* Ag3Zn3Al2 (C2/m): LDA density of states within about 0.4 eV of the Fermi energy 0.248 states/eV per atom